Relaxed structures from a DFT study of these cases:
- a regular Si-Si bond with added N near the interface of SiO2 on Si(001) (model 2)
- a regular Si-Si bond near the interface of SiO2 on Si(001) (model 2)

They can include metastable forms and reference structures, such as a clean host or a free molecule. Learned potentials proposed many of the starting structures, and made any amorphous part.

A periodic cell (H6NO84Si167, net moment 1 μB), relaxed in HSE06:
258
Lattice="12.1738 0 0 0 12.1738 0 0.0833 -0.0539 29.9199" pbc="T T T"
H 12.095 8.168 0.071
Si 9.046 6.947 0.233
Si 7.02 10.746 0.559
Si 4.109 5.265 0.692
O 7.835 7.926 0.705
Si 0.938 0.402 0.824
O 8.601 5.57 0.951
Si 10.049 3.012 1.108
O 3.908 6.813 1.103
Si 11.144 7.752 1.114
H 3.524 1.236 1.179
Si 0.009 4.102 1.238
O 2.049 11.431 1.176
Si 4.913 1.761 1.251
Si 10.914 11.638 1.277
O 2.991 9.108 1.918
Si 7.311 8.85 1.971
Si 6.151 0.055 2.234
Si 1.132 2.34 2.298
Si 8.736 4.595 2.258
Si 4.743 3.767 2.386
Si 3.55 7.664 2.448
Si 9.924 1.15 2.492
Si 12.049 6.072 2.484
Si 10.995 9.654 2.487
Si 2.516 10.57 2.482
Si 5.592 8.022 3.545
Si 7.934 0.669 3.648
Si 6.74 4.284 3.555
Si 9.032 9.2 3.64
Si 4.357 11.507 3.638
Si 2.956 3.013 3.686
Si 1.796 6.682 3.72
Si 10.272 5.467 3.841
Si 0.637 10.225 3.848
Si 11.648 1.821 3.877
Si 6.135 6.138 4.917
Si 3.68 1.178 4.988
Si 7.316 2.487 5
Si 4.946 9.736 5.049
Si 8.494 11.007 5.033
Si 2.395 4.844 5.064
Si 9.639 7.361 5.059
Si 0.044 12.117 5.133
Si 10.977 3.662 5.166
Si 1.226 8.434 5.186
Si 4.296 5.488 6.323
Si 1.886 0.579 6.418
Si 5.497 1.842 6.356
Si 9.118 3.045 6.434
Si 7.862 6.716 6.422
Si 11.501 7.896 6.445
Si 3.107 9.103 6.42
Si 6.716 10.384 6.432
Si 10.336 11.554 6.412
Si 0.618 4.28 6.495
Si 4.904 3.668 7.724
Si 6.114 0.045 7.761
Si 9.745 1.209 7.77
Si 1.247 2.409 7.781
Si 8.513 4.884 7.775
Si 12.143 6.098 7.828
Si 3.688 7.28 7.762
Si 7.285 8.546 7.781
Si 10.934 9.741 7.784
Si 2.473 10.937 7.769
Si 7.942 0.629 9.143
Si 11.578 1.795 9.135
Si 3.084 3.039 9.1
Si 6.708 4.262 9.14
Si 1.834 6.726 9.127
Si 5.478 7.925 9.148
Si 9.11 9.138 9.135
Si 0.613 10.347 9.111
Si 4.285 11.594 9.097
Si 10.325 5.472 9.171
Si 2.475 4.874 10.432
Si 3.68 1.212 10.483
Si 7.341 2.442 10.52
Si 10.943 3.615 10.49
Si 6.139 6.111 10.494
Si 9.725 7.331 10.496
Si 1.204 8.549 10.503
Si 4.843 9.782 10.46
Si 8.524 10.967 10.494
Si 12.189 12.142 10.512
Si 0.65 4.227 11.752
Si 4.296 5.49 11.797
Si 3.024 9.205 11.839
Si 6.648 10.424 11.797
Si 1.871 0.558 11.858
Si 5.5 1.812 11.85
Si 9.143 3.071 11.925
Si 7.931 6.779 11.893
Si 11.535 7.937 11.864
Si 10.358 11.515 11.88
Si 1.287 2.43 13.121
Si 12.206 6.046 13.072
Si 3.684 7.353 13.084
Si 9.731 1.162 13.221
Si 4.944 3.674 13.152
Si 7.28 8.671 13.167
Si 6.023 -0.016 13.254
Si 8.591 5.007 13.297
Si 10.943 9.718 13.335
Si 2.414 10.939 13.343
Si 1.848 6.724 14.347
Si 11.668 1.715 14.44
Si 3.129 3.021 14.466
Si 5.461 7.985 14.464
Si 7.862 0.573 14.582
Si 6.738 4.313 14.551
Si 10.559 5.327 14.57
Si 8.999 9.33 14.651
Si 4.256 11.506 14.736
Si 0.588 10.3 14.767
Si 8.836 7.179 15.503
Si 2.549 4.943 15.644
Si 7.409 2.478 15.845
Si 11.093 3.462 15.821
Si 6.142 6.206 15.803
N 10.377 6.525 15.858
Si 12.172 0.085 16.022
Si 3.678 1.283 15.952
Si 1.202 8.316 15.955
Si 4.836 9.576 16.096
Si 8.433 11.072 16.166
O 7.589 6.754 16.505
Si 11.611 7.082 16.935
Si 0.713 4.401 16.982
Si 4.122 6.018 17.04
Si 10.104 0.289 17.221
Si 5.579 2.002 17.184
Si 9.365 2.601 17.173
Si 1.82 0.856 17.345
Si 3.204 8.226 17.285
Si 6.708 9.995 17.521
O 0.154 5.808 17.655
O 5.361 3.387 18.011
O 10.869 7.91 18.084
H 2.236 11.886 18.194
O 5.985 0.892 18.288
Si 1.531 2.922 18.543
O 9.152 3.352 18.638
Si 4.285 4.379 18.695
O 3.009 8.514 18.896
O 10.041 10.142 19.032
Si 6.001 11.63 19.012
O 2.974 3.494 19.053
O 6.236 7.095 19.443
Si 7.173 8.435 19.351
Si 10.197 8.585 19.361
Si 10.527 11.642 19.353
O 8.723 7.968 19.554
O 4.527 11.366 19.633
O 0.55 2.917 19.831
O 12.092 11.738 19.811
O 4.883 4.92 20.091
Si 8.942 3.178 20.237
O 7.069 11.684 20.232
O 7.951 1.938 20.504
Si 2.979 8.301 20.503
H 6.793 9.23 20.541
O 9.657 -0.031 20.626
Si 5.409 6.344 20.632
O 11.143 8.505 20.646
O 2.339 0.016 20.82
O 10.362 2.854 20.925
Si 8.148 0.417 21.008
O 8.285 4.456 20.986
O 4.128 7.267 21
O 1.52 7.798 20.963
Si 3.659 11.254 20.983
Si 11.934 2.734 21.217
O 3.233 9.72 21.211
Si 0.758 12.099 21.158
Si 12.221 7.826 21.622
O 0.188 1.291 21.794
O 11.714 6.307 21.784
O 6.358 5.98 21.898
O 0.603 10.941 22.239
O 4.563 11.691 22.237
O 0.128 3.817 22.338
Si 7.362 4.761 22.295
H 7.968 0.285 22.454
O 6.581 3.402 22.733
Si 12.003 5.262 22.966
O 12.18 8.605 23.05
Si 12.186 10.162 23.501
O 8.245 5.192 23.587
O 4.967 1.556 23.749
O 1.132 5.782 23.741
Si 4.596 -0.008 23.774
O 10.695 10.726 23.789
O 10.801 5.294 24.026
Si 6.105 2.637 24.08
O 3.136 11.888 24.411
Si 9.417 4.782 24.631
O 5.705 11.391 24.638
O 7.328 1.867 24.826
O 9.553 3.173 24.763
O 0.975 10.404 24.787
O 8.197 10.627 24.788
O 3.219 5.222 25.032
O 5.59 6.355 24.961
O 6.312 8.875 24.976
Si 9.717 11.086 25.026
O 5.463 3.743 25.054
O 9.65 0.529 25.219
Si 1.637 5.408 25.213
Si 6.718 10.386 25.367
Si 8.827 1.908 25.45
Si 4.731 5.094 25.495
Si 2.356 10.941 25.454
O 0.966 3.987 25.649
Si 6.028 7.595 25.897
O 3.291 9.695 25.888
O 9.182 5.463 26.084
O 1.264 6.631 26.209
O 10.304 10.182 26.228
O 2.891 2.422 26.572
O 7.353 7.233 26.743
Si 1.371 2.911 26.797
O 2.072 11.732 26.827
O 0.427 1.572 26.86
O 4.833 7.9 26.939
O 8.756 2.201 27.034
O 6.658 10.544 26.995
O 4.731 5.141 27.11
H 3.614 2.637 27.167
Si 8.259 6.019 27.293
Si 3.713 8.995 27.292
O 12.006 8.513 27.512
Si 1.075 7.438 27.6
Si 11.107 9.878 27.584
Si 0.878 0.224 27.674
O 7.293 4.802 27.774
O 2.409 8.299 27.942
O 11.97 11.218 27.872
O 5.411 2.91 28.102
O 1.179 3.696 28.179
Si 5.758 4.499 28.16
O 5.481 0.286 28.296
O 4.407 10.048 28.32
Si 5.819 10.863 28.372
O 9.277 0.157 28.537
O 9.121 6.59 28.544
Si 8.86 1.718 28.555
O 0.898 6.284 28.739
O 9.983 9.789 28.77
Si 5.844 1.667 29.063
O 1.288 0.704 29.169
O 7.436 1.812 29.305
Si 1.3 4.804 29.324
O 9.846 2.659 29.42
O 5.468 5.127 29.61
Si 9.386 11.091 29.609
O 2.857 4.77 29.811

A periodic cell (H6NO84Si167, charge -1), relaxed in HSE06:
258
Lattice="12.1738 0 0 0 12.1738 0 0.0833 -0.0539 29.9199" pbc="T T T"
H 12.079 8.153 0.068
Si 9.035 6.938 0.229
Si 7.03 10.742 0.55
Si 4.094 5.239 0.677
O 7.819 7.918 0.684
Si 0.918 0.407 0.846
O 8.581 5.563 0.947
H 3.514 1.222 1.141
Si 10.042 3.007 1.116
O 3.855 6.785 1.078
Si 11.127 7.744 1.113
Si 4.901 1.748 1.236
Si 12.175 4.097 1.24
O 2.027 11.423 1.165
Si 10.9 11.638 1.289
O 2.963 9.089 1.895
Si 7.294 8.837 1.955
Si 6.136 0.041 2.222
Si 1.111 2.335 2.314
Si 8.716 4.586 2.254
Si 4.725 3.748 2.378
Si 3.519 7.643 2.425
Si 9.9 1.145 2.498
Si 12.025 6.063 2.484
Si 10.97 9.645 2.483
Si 2.495 10.553 2.466
Si 6.719 4.265 3.549
Si 5.565 7.997 3.515
Si 7.908 0.656 3.648
Si 9.007 9.183 3.632
Si 4.337 11.485 3.618
Si 2.94 2.998 3.684
Si 1.772 6.67 3.711
Si 10.248 5.455 3.838
Si 0.616 10.212 3.836
Si 11.623 1.812 3.885
Si 6.105 6.12 4.903
Si 3.656 1.153 4.974
Si 7.283 2.47 5.001
Si 4.913 9.705 5.022
Si 8.464 10.988 5.025
Si 2.366 4.829 5.052
Si 9.609 7.346 5.054
Si 0.021 12.099 5.126
Si 10.945 3.65 5.168
Si 1.194 8.419 5.173
Si 4.263 5.468 6.308
Si 1.865 0.557 6.408
Si 5.459 1.819 6.352
Si 9.085 3.027 6.433
Si 7.828 6.697 6.412
Si 11.472 7.88 6.435
Si 3.074 9.083 6.4
Si 6.676 10.349 6.406
Si 10.31 11.534 6.401
Si 0.592 4.263 6.488
Si 6.064 -0.002 7.734
Si 4.848 3.646 7.716
Si 3.647 7.26 7.739
Si 9.718 1.185 7.761
Si 1.223 2.387 7.766
Si 8.469 4.865 7.769
Si 12.111 6.081 7.816
Si 7.249 8.524 7.772
Si 10.904 9.722 7.775
Si 2.442 10.91 7.757
Si 7.898 0.563 9.094
Si 11.563 1.77 9.12
Si 3.032 3.027 9.116
Si 6.652 4.236 9.121
Si 1.799 6.71 9.115
Si 5.427 7.907 9.123
Si 9.081 9.113 9.124
Si 0.584 10.326 9.102
Si 4.245 11.563 9.095
Si 10.29 5.451 9.154
Si 7.263 2.363 10.439
Si 2.399 4.868 10.449
Si 3.627 1.18 10.48
Si 10.922 3.592 10.462
Si 6.055 6.088 10.464
Si 9.695 7.307 10.484
Si 1.177 8.531 10.492
Si 4.814 9.753 10.46
Si 8.507 10.941 10.49
Si 12.168 12.12 10.509
Si 5.459 1.755 11.828
Si 9.087 2.932 11.784
Si 0.567 4.262 11.8
Si 4.225 5.479 11.805
Si 7.869 6.714 11.825
Si 2.991 9.187 11.84
Si 6.641 10.365 11.788
Si 1.828 0.544 11.88
Si 11.508 7.929 11.851
Si 10.349 11.489 11.882
Si 8.464 4.793 13.04
Si 1.22 2.436 13.122
Si 4.872 3.62 13.11
Si 3.591 7.336 13.116
Si 7.276 8.602 13.146
Si 9.705 1.136 13.21
Si 12.053 6.07 13.153
Si 6.016 12.106 13.242
Si 10.936 9.696 13.332
Si 2.4 10.918 13.362
Si 1.733 6.752 14.411
Si 5.437 7.956 14.433
Si 11.582 1.834 14.464
Si 3.078 3.002 14.451
Si 6.693 4.227 14.45
Si 10.176 5.434 14.451
Si 7.859 0.5 14.575
Si 9.033 9.146 14.632
Si 4.271 11.464 14.745
Si 0.576 10.302 14.793
Si 2.536 4.948 15.616
Si 6.206 6.158 15.689
Si 7.399 2.439 15.798
Si 10.956 3.662 15.796
Si 9.195 7.104 15.813
Si 3.679 1.263 15.931
Si 12.158 0.145 15.982
Si 1.208 8.35 16.079
Si 4.922 9.538 16.119
Si 8.501 10.97 16.119
O 7.663 6.64 16.309
Si 0.679 4.446 16.94
Si 4.179 6.003 16.966
Si 9.346 2.588 17.148
N 10.208 7.329 17.055
Si 10.113 0.27 17.199
Si 5.589 1.973 17.157
Si 1.822 0.855 17.32
Si 3.271 8.223 17.282
Si 11.767 7.268 17.485
Si 6.826 9.926 17.54
O 0.314 5.818 17.745
O 5.361 3.32 18.039
O 6.066 0.827 18.198
H 2.2 11.869 18.165
Si 1.529 2.941 18.469
O 9.094 3.295 18.631
Si 4.308 4.391 18.642
O 3.04 8.484 18.9
O 2.954 3.564 18.99
O 11.767 7.884 19.002
O 10.307 10.081 18.956
Si 6.052 11.594 18.978
Si 10.61 11.619 19.322
Si 7.429 8.409 19.403
O 6.421 7.113 19.508
O 8.988 7.972 19.646
Si 10.478 8.624 19.624
O 4.562 11.413 19.602
O 0.558 2.923 19.768
O 12.145 11.82 19.849
O 4.926 4.969 20.02
Si 8.946 3.138 20.232
O 7.074 11.668 20.235
Si 3.018 8.327 20.511
O 7.982 1.893 20.563
Si 5.476 6.368 20.607
H 7.061 9.238 20.572
O 9.673 12.054 20.575
O 2.394 0.057 20.826
O 10.384 2.822 20.886
Si 8.189 0.355 21.003
O 8.306 4.427 20.983
O 4.191 7.294 20.974
Si 3.712 11.292 20.961
O 1.56 7.92 21.071
O 11.067 8.858 21.129
Si 0.816 -0.002 21.19
Si 11.963 2.784 21.163
O 3.324 9.754 21.188
O 0.272 1.386 21.812
Si 0.106 8.006 21.787
O 6.369 5.954 21.906
O 11.719 6.493 21.867
O 0.116 3.944 22.218
O 4.6 11.725 22.235
Si 7.389 4.752 22.286
O 0.677 11.045 22.315
H 8.039 0.188 22.451
O 6.613 3.397 22.74
Si 12.014 5.346 22.94
O 0.242 8.692 23.266
O 8.276 5.188 23.578
Si 0.095 10.269 23.585
O 1.164 5.784 23.735
Si 4.642 0.011 23.771
O 5.001 1.575 23.765
O 10.744 10.771 23.814
O 10.833 5.304 24.029
Si 6.141 2.648 24.09
O 3.2 11.936 24.455
Si 9.448 4.789 24.622
O 5.755 11.399 24.624
O 7.36 1.875 24.839
O 9.588 3.18 24.772
O 8.238 10.627 24.802
O 0.981 10.604 24.906
O 3.239 5.207 25.032
O 5.601 6.363 24.954
O 6.343 8.879 24.968
Si 9.754 11.101 25.042
O 5.506 3.754 25.069
Si 1.656 5.397 25.201
O 9.674 0.54 25.252
Si 6.753 10.389 25.361
Si 8.856 1.921 25.461
Si 4.752 5.097 25.494
Si 2.415 11.027 25.522
O 0.979 3.975 25.628
Si 6.045 7.601 25.886
O 3.304 9.731 25.909
O 9.196 5.466 26.079
O 1.286 6.607 26.218
O 10.335 10.191 26.243
O 2.908 2.468 26.598
O 7.364 7.232 26.74
O 0.456 1.558 26.848
Si 1.373 2.916 26.793
O 4.848 7.912 26.922
O 2.187 11.794 26.925
O 8.774 2.22 27.044
O 6.674 10.541 26.991
O 4.75 5.153 27.11
H 3.618 2.661 27.215
Si 8.272 6.017 27.286
Si 3.731 9.001 27.295
O 12.03 8.502 27.513
Si 1.099 7.427 27.6
Si 11.149 9.879 27.587
Si 0.918 0.238 27.7
O 7.306 4.803 27.779
O 2.433 8.291 27.938
O 12.04 11.202 27.872
O 5.426 2.911 28.099
O 1.12 3.702 28.165
Si 5.77 4.501 28.159
O 5.495 0.284 28.284
O 4.431 10.038 28.335
Si 5.839 10.862 28.368
O 9.291 0.156 28.529
O 9.132 6.584 28.541
Si 8.87 1.717 28.557
O 0.921 6.285 28.752
O 10.023 9.796 28.774
Si 5.852 1.664 29.056
O 1.258 0.75 29.2
O 7.444 1.803 29.306
Si 1.293 4.792 29.32
O 9.853 2.654 29.427
O 5.468 5.119 29.611
Si 9.4 11.091 29.603
O 2.859 4.716 29.78

A periodic cell (H6NO84Si167, charge -1), relaxed in HSE06:
258
Lattice="12.1738 0 0 0 12.1738 0 0.0833 -0.0539 29.9199" pbc="T T T"
H 12.093 8.164 0.069
Si 9.047 6.943 0.234
Si 7.022 10.743 0.562
Si 4.106 5.258 0.693
O 7.834 7.921 0.7
Si 0.938 0.4 0.827
O 8.601 5.563 0.945
Si 10.049 3.009 1.111
O 3.897 6.807 1.098
Si 11.146 7.749 1.117
H 3.524 1.233 1.168
Si 0.009 4.099 1.242
O 2.048 11.426 1.173
Si 4.912 1.758 1.252
Si 10.914 11.635 1.279
O 2.99 9.103 1.912
Si 7.312 8.843 1.972
Si 6.15 0.051 2.237
Si 1.132 2.336 2.301
Si 8.735 4.594 2.26
Si 4.743 3.763 2.388
Si 3.548 7.658 2.447
Si 9.923 1.146 2.492
Si 12.05 6.07 2.488
Si 10.995 9.651 2.489
Si 2.516 10.565 2.482
Si 5.59 8.014 3.542
Si 6.741 4.28 3.558
Si 9.032 9.196 3.643
Si 4.355 11.5 3.638
Si 7.934 0.665 3.651
Si 2.957 3.009 3.69
Si 1.797 6.679 3.724
Si 10.271 5.465 3.843
Si 0.637 10.221 3.849
Si 11.647 1.818 3.88
Si 6.136 6.134 4.921
Si 3.681 1.172 4.99
Si 7.317 2.483 5.003
Si 4.945 9.728 5.047
Si 8.494 11.002 5.035
Si 2.395 4.84 5.069
Si 9.639 7.358 5.065
Si 0.044 12.113 5.135
Si 10.976 3.66 5.169
Si 1.224 8.43 5.191
Si 4.298 5.482 6.328
Si 1.886 0.577 6.42
Si 5.498 1.836 6.357
Si 9.119 3.042 6.439
Si 7.862 6.71 6.428
Si 3.107 9.098 6.423
Si 6.713 10.376 6.43
Si 10.336 11.553 6.416
Si 0.618 4.277 6.5
Si 11.501 7.891 6.453
Si 4.91 3.661 7.727
Si 6.117 0.036 7.758
Si 9.746 1.206 7.776
Si 1.244 2.405 7.785
Si 8.513 4.88 7.783
Si 12.139 6.09 7.837
Si 3.689 7.277 7.766
Si 7.287 8.542 7.785
Si 10.933 9.739 7.788
Si 2.472 10.934 7.771
Si 7.936 0.629 9.142
Si 11.575 1.805 9.144
Si 3.086 3.035 9.097
Si 6.713 4.245 9.149
Si 1.833 6.722 9.131
Si 9.112 9.135 9.143
Si 0.612 10.346 9.116
Si 4.287 11.591 9.095
Si 10.324 5.458 9.185
Si 5.479 7.92 9.152
Si 2.475 4.867 10.432
Si 3.686 1.212 10.483
Si 7.376 2.438 10.532
Si 10.906 3.597 10.518
Si 6.145 6.102 10.492
Si 9.723 7.324 10.5
Si 1.2 8.545 10.508
Si 4.846 9.783 10.46
Si 8.524 10.97 10.495
Si 12.183 12.143 10.514
Si 0.643 4.217 11.739
Si 5.513 1.824 11.839
Si 4.297 5.493 11.796
Si 3.026 9.204 11.837
Si 6.644 10.441 11.801
Si 1.872 0.557 11.854
Si 7.915 6.818 11.892
Si 11.533 7.931 11.874
Si 10.357 11.512 11.887
Si 9.1 3.159 11.992
Si 1.289 2.43 13.116
Si 4.958 3.68 13.149
Si 0.058 6.036 13.068
Si 3.697 7.36 13.085
Si 9.722 1.186 13.182
Si 7.287 8.704 13.173
Si 6.024 0.002 13.251
Si 10.927 9.712 13.338
Si 2.412 10.938 13.338
Si 8.56 5.264 13.505
Si 1.861 6.731 14.342
Si 11.665 1.698 14.418
Si 3.137 3.027 14.454
Si 5.475 7.981 14.464
Si 7.875 0.576 14.569
Si 6.719 4.333 14.582
Si 10.623 5.304 14.583
Si 9.014 9.276 14.679
Si 4.257 11.509 14.726
Si 0.584 10.29 14.755
Si 8.762 7.05 15.393
Si 2.556 4.945 15.637
Si 7.414 2.48 15.834
Si 11.123 3.435 15.819
Si 6.135 6.219 15.845
N 10.359 6.502 15.848
Si 3.682 1.289 15.939
Si 12.175 0.077 16.005
Si 1.179 8.309 15.952
Si 4.827 9.574 16.085
Si 8.444 11.061 16.134
O 7.563 6.78 16.551
Si 11.573 7.064 16.919
Si 0.723 4.4 16.976
Si 4.103 6.031 17.051
Si 10.102 0.286 17.198
Si 5.582 2.007 17.175
Si 9.373 2.6 17.158
Si 1.82 0.863 17.328
Si 3.182 8.235 17.279
Si 6.708 10.002 17.499
O 0.15 5.803 17.64
O 5.356 3.395 17.998
O 10.868 7.873 18.109
H 2.242 11.9 18.186
O 5.965 0.903 18.298
Si 1.539 2.927 18.536
O 9.164 3.342 18.635
Si 4.28 4.38 18.692
O 2.997 8.534 18.895
O 10.07 10.138 19.011
Si 6.001 11.629 18.995
O 2.981 3.483 19.071
Si 7.159 8.446 19.328
Si 10.537 11.645 19.325
O 6.235 7.095 19.435
Si 10.193 8.583 19.357
O 8.71 7.996 19.569
O 4.533 11.354 19.634
O 0.553 2.914 19.827
O 12.1 11.745 19.801
O 4.891 4.913 20.091
Si 8.948 3.174 20.23
O 7.071 11.685 20.219
O 7.958 1.937 20.512
Si 2.976 8.303 20.495
H 6.755 9.233 20.518
O 9.664 -0.036 20.604
Si 5.409 6.344 20.619
O 11.126 8.509 20.658
O 2.345 0.012 20.825
O 10.364 2.859 20.933
Si 8.156 0.409 20.99
O 8.287 4.453 20.98
O 4.121 7.262 20.989
O 1.514 7.803 20.962
Si 3.663 11.246 20.979
Si 0.761 12.101 21.148
Si 11.939 2.734 21.21
O 3.234 9.715 21.222
Si 12.215 7.83 21.616
O 0.194 1.292 21.792
O 11.714 6.309 21.785
O 6.357 5.981 21.892
O 0.598 10.943 22.232
O 4.567 11.685 22.238
O 0.134 3.816 22.335
Si 7.361 4.763 22.282
H 7.983 0.266 22.438
O 6.581 3.405 22.731
Si 12.004 5.26 22.961
O 12.182 8.604 23.051
Si 12.187 10.163 23.493
O 8.245 5.192 23.579
O 4.97 1.554 23.746
O 1.131 5.78 23.742
Si 4.599 -0.01 23.77
O 10.695 10.726 23.788
O 10.803 5.291 24.024
Si 6.106 2.638 24.075
O 3.14 11.891 24.413
Si 9.416 4.783 24.624
O 5.706 11.39 24.641
O 7.328 1.87 24.826
O 9.553 3.173 24.762
O 0.975 10.41 24.781
O 8.198 10.624 24.79
O 3.219 5.225 25.034
O 5.591 6.353 24.961
O 6.313 8.874 24.977
Si 9.718 11.085 25.024
O 5.46 3.74 25.052
O 9.649 0.528 25.218
Si 1.636 5.406 25.212
Si 8.827 1.908 25.449
Si 6.718 10.385 25.368
Si 2.356 10.941 25.45
Si 4.732 5.092 25.494
O 0.97 3.983 25.649
Si 6.027 7.593 25.897
O 3.289 9.694 25.885
O 9.178 5.465 26.078
O 1.261 6.628 26.21
O 10.305 10.182 26.226
O 2.892 2.423 26.583
O 7.351 7.232 26.745
Si 1.37 2.91 26.802
O 2.073 11.73 26.826
O 0.43 1.568 26.858
O 4.83 7.899 26.936
O 8.76 2.199 27.033
O 6.659 10.541 26.996
O 4.733 5.138 27.109
H 3.614 2.642 27.177
Si 8.259 6.017 27.292
Si 3.712 8.995 27.29
O 12.005 8.511 27.51
Si 1.074 7.436 27.602
Si 11.107 9.877 27.584
Si 0.88 0.222 27.675
O 7.293 4.799 27.772
O 2.408 8.299 27.939
O 11.973 11.215 27.869
O 5.411 2.907 28.102
O 1.166 3.696 28.18
Si 5.758 4.496 28.161
O 5.484 0.284 28.294
O 4.408 10.048 28.316
Si 5.822 10.861 28.376
O 9.278 0.155 28.536
O 9.123 6.586 28.542
Si 8.861 1.717 28.556
O 0.902 6.282 28.74
O 9.982 9.789 28.766
Si 5.844 1.665 29.065
O 1.288 0.702 29.169
O 7.437 1.812 29.302
Si 1.298 4.801 29.329
O 9.847 2.658 29.419
O 5.468 5.125 29.609
Si 9.386 11.09 29.611
O 2.859 4.759 29.802
